DFT results

- Cd5OS4 in I-4m2: r2SCAN largest longitudinal component of the piezoelectric stress tensor in any direction 0.50 C/m², piezoelectric coefficient d33 maximized over crystal orientation 10.4 pC/N, largest shear piezoelectric modulus d 19.0 pC/N, absolute value of the hydrostatic piezoelectric charge coefficient 0.0 pC/N, maximum longitudinal piezoelectric voltage coefficient 110 mV m/N, highest electromechanical coupling constant K² (thickness mode) 2.7 %
- K2Co(H2P2O7)2·2H2O in P-1: r²SCAN+U formation enthalpy -1.93 eV atom⁻¹
- c-BN: r2SCAN direction-averaged coefficient of linear thermal expansion (CLTE) at 300 K 1.8 ×10⁻⁶ K⁻¹, mean coefficient of linear thermal expansion from 300 to 1000 K 4.2 ×10⁻⁶ K⁻¹, fully quasi-harmonic thermal expansion coefficient at 300 K 1.8 ×10⁻⁶ K⁻¹, Grüneisen parameter γ at 300 K 0.91, isochoric temperature derivative of pressure at 300 K 2.0 MPa/K, ZPE-induced relative change in equilibrium volume 1.19 % of volume; vs lab value: linear thermal expansion coefficient = 3.5 10⁻⁶/K (zincblende, 273 to 673 K)
- Ag3BO3 in R-3c: r2SCAN largest ωLO among the polar modes 1289 cm^-1
- Sc3B5O12 in Pmna: r2SCAN atomic volume 8.4 Å³/atom
- B1 PbS: r²SCAN+rVV10 and r²SCAN electron polaron coupling constant α 0.586, conduction-band polaron binding energy 16 meV, m*_pol (electron) 0.19 m_0, hole Fröhlich coupling constant 0.539, E_bind of the hole polaron 15 meV, hole polaron effective mass 0.16 m_0
- lanthanum aluminum oxide (LaAl3O6) in C2/c, electrons: r²SCAN with spin–orbit coupling 900 K Seebeck coefficient when doped to 1e+18 carriers per cubic centimeter -543 μV K⁻¹, 900 K Seebeck coefficient when doped to 1e+19 carriers per cubic centimeter -346 μV K⁻¹, 900 K Seebeck coefficient when doped to 1e+20 carriers per cubic centimeter -163 μV K⁻¹
- Zn2Sn2SbAs3 in C2, at 600 K: r²SCAN+rVV10 wavenumber below which modes carry 50% of the heat in a polycrystal with 100 nm grains 49 cm^-1, wavenumber below which modes carry 90% of the heat in a polycrystal with 100 nm grains 109 cm^-1